[HSE12s] Sc4TiAs5, film with its surfaces parallel to the (100) planes, around 8 Å thick, {310} surface in the parent cubic setting, substitutional Hf on the outermost Sc sites: WF = 3.92 eV
[PBEsol] MnPt2Al4(0001) surface in R-3m, #166, slab thickness = 13.5 Å: WF = 4.41 eV
[WC] Hf2PtSe3Te3, neutral Hf vacancy (next to 3 Se and 3 Te) in a sheet, 27-atom cell (remark: doubtful): WF = 5.49 eV
[HISS] Zr2ZnAl(100) surface in I4/mmm, #139, slab thickness = 6.4 Å: WF = 3.73 eV
[HISS] UAsS(001) surface in P4/nmm, #129, slab thickness = 7.9 Å (remark: doubtful): WF = 4.31 eV
[HSE06] LaNiIn(10-10) surface in P-62m, #189, slab thickness = 6.4 Å: WF = 2.57 eV
[r²SCAN+D3(BJ)] TaWO4 in Cm, #8, 2D sheet, 2-layer: WF = 7.32 eV
[r²SCAN+SOC] ScRhAs(10-10) surface in P-62m, #189, slab thickness = 22.7 Å: WF = 3.52 eV
[r2SCAN] W3Al8, (100) film, about 13 Å thick ({320} on the underlying tetragonal axes): WF = 4.17 eV
[GAM] Sc2ZnGa, (110) film, about 9 Å thick: WF = 3.79 eV
[HSE06] CaMgSb2(100) surface in Pmmn, #59, slab thickness = 6.5 Å: WF = 4.33 eV
[WC] Sc2Ti2Sn2N(001) surface in I4/mmm, #139, slab thickness = 7.4 Å: WF = 3.41 eV
[HISS] PdNiCu2 in R-3m, (10-10) surface, 4.5 Å film (remark: doubtful): WF = 4.52 eV
[r2SCAN] AgInTiS3(010) surface in Cmcm, #63, slab thickness = 7.6 Å: WF = 4.39 eV
[PBEsol] LaScGa2 in Fm-3m, (110) surface, 12.5 Å film: WF = 3.49 eV
[PBEsol] tetragonal chromium monoboride(100) surface, slab thickness = 7.2 Å: WF = 4.63 eV [observed: CrB (Cmcm): work function 3 eV (thermionic emission)]